With HSE06 on r2SCAN geometries, we obtain for an O atom (bonded to 3 Ga; 2.84 Å from the defect) at an O vacancy holding one H (charge -1; as H on metal; the missing O was bonded to 2 Ga and 1 Zn; nearest metals Ga at 1.4 Å, Zn at 1.8 Å, Ga at 2.2 Å, Ga at 3.1 Å and Ga at 3.2 Å) in gallium zinc oxide (amorphous, 2 Ga per 1 Zn) (remark: such values missed their lab check; a learned potential made the glass; metals trap two of the electrons) a ¹⁷O quadrupolar coupling constant C_Q of 6.44 MHz. Calculations on an O atom (bonded to 2 In and 1 Ga; 3.44 Å from the defect) at an O vacancy holding one H (charge -1; as H on metal; the missing O was bonded to 2 In and 1 Ga; nearest metals In at 1.9 Å, In at 1.9 Å, Ga at 1.9 Å, In at 3.3 Å and Ga at 3.5 Å) in indium gallium oxide (amorphous, 1 In per 2 Ga) with LAK on r2SCAN geometries (remark: such values missed their lab check; a learned potential made the glass; metals trap two of the electrons, and in HSE06 such forms are almost never as stable as charge +1) yield a ¹⁷O quadrupolar coupling constant C_Q of 5.19 MHz. With r2SCAN with semicore states, we obtain for an O atom (bonded to 4 Zn at 1.98 to 2.11 Å) in indium zinc oxide (amorphous, 1 In per 3 Zn) (defect-free quenched configuration #5) (remark: such values missed their lab check; a learned potential made the glass) a ¹⁷O quadrupolar coupling constant C_Q of -2.18 MHz. Calculations on an O atom (bonded to 1 In, 1 Ga and 2 Zn; 3.80 Å from the defect) at an O vacancy (charge 0; the missing O was bonded to 2 In and 1 Ga; nearest metals In at 1.4 Å, In at 2.3 Å, Ga at 2.4 Å, In at 3.1 Å and Zn at 3.2 Å) in InGaZnO₄ (amorphous, quench rate = 3 K/ps) with HSE06 on r2SCAN geometries (remark: such values missed their lab check; a learned potential made the glass; the sign means little, as η is near 1) yield a ¹⁷O quadrupolar coupling constant C_Q of 3.70 MHz. With HSE06 on r2SCAN geometries, we obtain for an O atom (bonded to 2 Ga and 1 Zn; 3.41 Å from the defect) at interstitial H (charge +1; as a hydroxyl; nearest metals Ga at 2.4 Å, Zn at 2.6 Å, Zn at 2.9 Å, Ga at 3.2 Å and Zn at 3.2 Å) in gallium zinc oxide (amorphous, 1 Ga per 1 Zn) (remark: such values missed their lab check; a learned potential made the glass; includes a lasting rearrangement of the glass) a ¹⁷O quadrupolar coupling constant C_Q of 5.68 MHz. With r2SCAN meta-GGA, we obtain for an O atom (bonded to 2 In and 1 Ga; 3.10 Å from the defect) at an O vacancy (charge +2; the missing O was bonded to 4 In; nearest metals In at 2.3 Å, In at 2.4 Å, In at 2.5 Å, In at 2.8 Å and In at 3.0 Å) in indium gallium oxide (amorphous, 2 In per 1 Ga) (remark: such values missed their lab check; a learned potential made the glass) a ¹⁷O quadrupolar coupling constant C_Q of 5.70 MHz and an electric-field-gradient (EFG) asymmetry η of 0.32. Calculations on an O atom (bonded to 2 In, 1 Ga and 1 Zn; 2.52 Å from the defect) at interstitial H (charge -1; as H on metal; nearest metals Ga at 1.9 Å, Ga at 2.0 Å, In at 2.0 Å, Zn at 2.6 Å and In at 3.3 Å) in amorphous In-Ga-Zn oxide (In:Ga:Zn = 2:3:1) with r2SCAN meta-GGA (remark: such values missed their lab check; a learned potential made the glass; usually not the lowest form at this charge) yield a ¹⁷O quadrupolar coupling constant C_Q of -1.59 MHz and an electric-field-gradient (EFG) asymmetry η of 0.47. Calculations on an O atom (bonded to 3 In; 2.99 Å from the defect) at an O vacancy with one H 3.7 Å away (charge +1; as H on metal; the missing O was bonded to 3 In and 2 Zn; the metals nearest to the vacant site are Zn at 2.2 Å, In at 2.2 Å, In at 2.3 Å, In at 2.5 Å and Zn at 2.5 Å) in a-In–Ga–Zn–O with cation ratio In:Ga:Zn = 2:1:3 with r2SCAN meta-GGA (remark: such values missed their lab check; a learned potential made the glass) yield a ¹⁷O quadrupolar coupling constant C_Q of 5.35 MHz and an electric-field-gradient (EFG) asymmetry η of 0.57. Calculations on an O atom (bonded to 1 In and 2 Ga; 3.14 Å from the defect) at an O vacancy with one H 2.7 Å away (charge -1; as H on metal; the missing O was bonded to 2 In and 1 Ga; the metals nearest to the vacant site are In at 1.5 Å, Ga at 1.7 Å, In at 2.9 Å, Zn at 3.2 Å and In at 3.3 Å) in a-In–Ga–Zn–O with cation ratio In:Ga:Zn = 3:1:1 with HSE06 on r2SCAN geometries (remark: such values missed their lab check; a learned potential made the glass; metals trap two of the electrons, and in HSE06 such forms are almost never as stable as charge +1; includes a lasting rearrangement of the glass) yield a ¹⁷O quadrupolar coupling constant C_Q of 5.04 MHz. With HSE06 on r2SCAN geometries, we obtain for an O atom (bonded to 3 In and 1 Ga; 4.00 Å from the defect) at interstitial H (charge +1; as a hydroxyl; nearest metals In at 2.6 Å, Ga at 2.6 Å, Ga at 2.7 Å, In at 2.9 Å and In at 2.9 Å) in amorphous In-Ga oxide (In:Ga = 3:1) (remark: such values missed their lab check; a learned potential made the glass) a ¹⁷O quadrupolar coupling constant C_Q of 1.62 MHz. With LAK on r2SCAN geometries, we obtain for an O atom (bonded to 1 In and 2 Ga at 1.89 to 2.12 Å) in indium gallium oxide (amorphous, 1 In per 1 Ga) (defect-free quenched configuration #7) (remark: such values missed their lab check; a learned potential made the glass) a ¹⁷O quadrupolar coupling constant C_Q of 4.46 MHz. With r2SCAN meta-GGA, we obtain for an O atom (bonded to 2 Ga and 1 Zn; 2.40 Å from the defect) at an O vacancy (charge +2; the missing O was bonded to 3 Ga; nearest metals Ga at 2.0 Å, Ga at 2.1 Å, Ga at 2.7 Å, Ga at 2.7 Å and Zn at 3.2 Å) in amorphous Ga-Zn oxide (Ga:Zn = 5:1) (remark: such values missed their lab check; a learned potential made the glass) a ¹⁷O quadrupolar coupling constant C_Q of 6.04 MHz and an electric-field-gradient (EFG) asymmetry η of 0.34. Calculations on an O atom (bonded to 1 In, 1 Ga and 2 Zn; 3.35 Å from the defect) at an O vacancy with one H 2.4 Å away (charge -1; as H on metal; the missing O was bonded to 2 In, 1 Ga and 1 Zn; the metals nearest to the vacant site are In at 1.7 Å, Ga at 1.9 Å, Zn at 2.3 Å, In at 2.6 Å and Zn at 3.4 Å) in a-In–Ga–Zn–O with cation ratio In:Ga:Zn = 1:3:6 with r2SCAN meta-GGA (remark: such values missed their lab check; a learned potential made the glass; it may ionize in a larger cell; metals trap two of the electrons, and in HSE06 such forms are almost never as stable as charge +1; the sign means little, as η is near 1) yield a ¹⁷O quadrupolar coupling constant C_Q of -1.91 MHz and an electric-field-gradient (EFG) asymmetry η of 0.90. With LAK on r2SCAN geometries, we obtain for an O atom (bonded to 3 In; 2.82 Å from the defect) at two interstitial H from a split H2 (charge 0; as one H on metal and a hydroxyl; the metals nearest to either H are Zn at 1.7 Å, In at 2.1 Å, In at 2.6 Å, In at 2.8 Å and In at 2.9 Å) in indium zinc oxide (amorphous, 2 In per 1 Zn) (remark: such values missed their lab check; a learned potential made the glass) a ¹⁷O quadrupolar coupling constant C_Q of 4.71 MHz. With LAK on r2SCAN geometries, we obtain for an O atom (bonded to 2 In and 1 Zn; 2.87 Å from the defect) at an O vacancy holding one H (charge -1; as H on metal; the missing O was bonded to 2 In and 2 Zn; nearest metals In at 1.7 Å, In at 2.1 Å, Zn at 2.3 Å, Zn at 2.3 Å and In at 3.2 Å) in a-In–Ga–Zn–O with cation ratio In:Ga:Zn = 4:2:3 (remark: such values missed their lab check; a learned potential made the glass; metals trap two of the electrons, and in HSE06 such forms are almost never as stable as charge +1) a ¹⁷O quadrupolar coupling constant C_Q of 5.28 MHz. With r2SCAN meta-GGA, we obtain for an O atom (bonded to 1 Ga and 2 Zn; 2.92 Å from the defect) at an O vacancy (charge +2; the missing O was bonded to 1 Ga and 2 Zn; nearest metals Zn at 2.4 Å, Zn at 2.5 Å, Ga at 3.0 Å, Zn at 3.1 Å and Ga at 3.3 Å) in a-In–Ga–Zn–O with cation ratio In:Ga:Zn = 1:1:2 (remark: such values missed their lab check; a learned potential made the glass) a ¹⁷O quadrupolar coupling constant C_Q of 5.26 MHz and an electric-field-gradient (EFG) asymmetry η of 0.38. With r2SCAN meta-GGA, we obtain for an O atom (bonded to 1 In, 1 Ga and 1 Zn; to 2 In and 1 Ga without the defect; 2.71 Å from the defect) at an O vacancy with one H 2.2 Å away (charge -1; as H on metal; the missing O was bonded to 3 In and 1 Ga; the metals nearest to the vacant site are Ga at 1.6 Å, In at 2.2 Å, In at 2.5 Å, In at 2.5 Å and Ga at 3.4 Å) in a-In–Ga–Zn–O with cation ratio In:Ga:Zn = 2:1:2 (remark: such values missed their lab check; a learned potential made the glass; it may ionize in a larger cell; metals trap two of the electrons, and in HSE06 such forms are almost never as stable as charge +1) a ¹⁷O quadrupolar coupling constant C_Q of -4.06 MHz and an electric-field-gradient (EFG) asymmetry η of 0.62. With LAK on r2SCAN geometries, we obtain for an O atom (bonded to 3 In and 1 Zn at 2.09 to 2.14 Å) in indium zinc oxide (amorphous, 5 In per 1 Zn) (defect-free quenched configuration #3) (remark: such values missed their lab check; a learned potential made the glass) a ¹⁷O quadrupolar coupling constant C_Q of 1.64 MHz. Calculations on an O atom (bonded to 2 In, 1 Ga and 1 Zn; 2.69 Å from the defect) at an O vacancy holding one H (charge -1; as H on metal; the missing O was bonded to 1 In, 1 Ga and 1 Zn; nearest metals In at 1.6 Å, Zn at 1.9 Å, Ga at 2.1 Å, Ga at 3.1 Å and Ga at 3.3 Å) in amorphous In-Ga-Zn oxide (In:Ga:Zn = 1:2:1) with HSE06 on r2SCAN geometries (remark: such values missed their lab check; a learned potential made the glass; it may ionize in a larger cell; metals trap two of the electrons, and in HSE06 such forms are almost never as stable as charge +1; includes a lasting rearrangement of the glass) yield a ¹⁷O quadrupolar coupling constant C_Q of 5.33 MHz. Calculations on an O atom (bonded to 1 Ga and 2 Zn; 3.10 Å from the defect) at an O vacancy holding two H (charge 0; as two H on metals; the missing O was bonded to 1 Ga and 3 Zn; nearest metals Ga at 1.8 Å, Zn at 2.0 Å, Zn at 2.7 Å, Zn at 2.8 Å and Zn at 3.1 Å) in amorphous Ga-Zn oxide (Ga:Zn = 1:5) with HSE06 on r2SCAN geometries (remark: such values missed their lab check; a learned potential made the glass) yield a ¹⁷O quadrupolar coupling constant C_Q of 3.73 MHz. With LAK on r2SCAN geometries, we obtain for an O atom (bonded to 2 Ga and 1 Zn; 3.01 Å from the defect) at an O vacancy holding one H (charge +1; as H on metal; the missing O was bonded to 1 Ga and 3 Zn; nearest metals Zn at 1.9 Å, Zn at 1.9 Å, Ga at 2.4 Å, Zn at 3.0 Å and Ga at 3.4 Å) in a-In–Ga–Zn–O with cation ratio In:Ga:Zn = 1:3:2 (remark: such values missed their lab check; a learned potential made the glass) a ¹⁷O quadrupolar coupling constant C_Q of 5.72 MHz. With HSE06 on r2SCAN geometries, we obtain for an O atom (bonded to 3 In; 2.73 Å from the defect) at an O vacancy (charge 0; the missing O was bonded to 4 In; nearest metals In at 1.8 Å, In at 2.0 Å, In at 2.4 Å, In at 2.7 Å and In at 3.6 Å) in a-In–Ga–Zn–O with cation ratio In:Ga:Zn = 4:1:1 (remark: such values missed their lab check; a learned potential made the glass; it may ionize in a larger cell) a ¹⁷O quadrupolar coupling constant C_Q of 5.36 MHz. Calculations on an O atom (bonded to 1 Ga and 3 Zn; 3.19 Å from the defect) at an O vacancy (charge 0; the missing O was bonded to 2 Ga and 1 Zn; nearest metals Zn at 1.5 Å, Ga at 1.9 Å, Ga at 2.4 Å, Ga at 2.9 Å and Zn at 3.2 Å) in gallium zinc oxide (amorphous, 1 Ga per 2 Zn) with HSE06 on r2SCAN geometries (remark: such values missed their lab check; a learned potential made the glass; includes a lasting rearrangement of the glass) yield a ¹⁷O quadrupolar coupling constant C_Q of -2.15 MHz. With LAK on r2SCAN geometries, we obtain for an O atom (bonded to 1 In and 2 Ga at 1.85 to 2.20 Å) in indium gallium oxide (amorphous, 1 In per 5 Ga) (defect-free quenched configuration #7) (remark: such values missed their lab check; a learned potential made the glass) a ¹⁷O quadrupolar coupling constant C_Q of 4.32 MHz. Calculations on an O atom (bonded to 2 In and 2 Zn; 2.83 Å from the defect) at an O vacancy holding one H (charge +1; as H on metal; the missing O was bonded to 2 In and 1 Zn; nearest metals Zn at 1.8 Å, In at 2.0 Å, In at 2.3 Å, In at 3.2 Å and Zn at 3.5 Å) in amorphous In-Zn oxide (In:Zn = 1:2) with r2SCAN meta-GGA (remark: such values missed their lab check; a learned potential made the glass) yield a ¹⁷O quadrupolar coupling constant C_Q of 3.30 MHz and an electric-field-gradient (EFG) asymmetry η of 0.42. With r2SCAN meta-GGA, we obtain for an O atom (bonded to 2 Ga and 1 Zn; 3.58 Å from the defect) at an O vacancy holding two H (charge 0; as two H on metals; the missing O was bonded to 3 Ga and 1 Zn; nearest metals Ga at 1.7 Å, Ga at 2.0 Å, Ga at 2.4 Å, Zn at 2.7 Å and Ga at 3.5 Å) in a-In–Ga–Zn–O with cation ratio In:Ga:Zn = 1:4:1 (remark: such values missed their lab check; a learned potential made the glass) a ¹⁷O quadrupolar coupling constant C_Q of -4.45 MHz and an electric-field-gradient (EFG) asymmetry η of 0.84. With HSE06 on r2SCAN geometries, we obtain for an O atom (bonded to 3 Ga; 3.88 Å from the defect) at an O vacancy holding two H (charge +2; as one H on metal and a hydroxyl; the missing O was bonded to 3 Ga; nearest metals Ga at 1.7 Å, Ga at 2.1 Å, Ga at 2.9 Å, Ga at 3.3 Å and Ga at 3.4 Å) in Ga₂O₃ in the amorphous phase (remark: such values missed their lab check; a learned potential made the glass) a ¹⁷O quadrupolar coupling constant C_Q of 5.59 MHz. Calculations on an O atom (bonded to 2 In and 2 Zn; 2.68 Å from the defect) at an O vacancy holding one H (charge -1; as H on metal; the missing O was bonded to 1 In, 1 Ga and 1 Zn; nearest metals Zn at 1.5 Å, In at 2.1 Å, Ga at 2.5 Å, Zn at 3.3 Å and Zn at 3.4 Å) in a-In–Ga–Zn–O with cation ratio In:Ga:Zn = 5:1:3 with LAK on r2SCAN geometries (remark: such values missed their lab check; a learned potential made the glass; it may ionize in a larger cell; metals trap two of the electrons, and in HSE06 such forms are almost never as stable as charge +1) yield a ¹⁷O quadrupolar coupling constant C_Q of 2.46 MHz. With r2SCAN meta-GGA, we obtain for an O atom (bonded to 4 Zn; 2.85 Å from the defect) at interstitial H (charge -1; as H on metal; nearest metals Zn at 1.6 Å, Zn at 1.7 Å, In at 3.3 Å, Zn at 3.5 Å and In at 3.6 Å) in indium zinc oxide (amorphous, 1 In per 1 Zn) (remark: such values missed their lab check; a learned potential made the glass; usually not the lowest form at this charge) a ¹⁷O quadrupolar coupling constant C_Q of 1.58 MHz and an electric-field-gradient (EFG) asymmetry η of 0.38.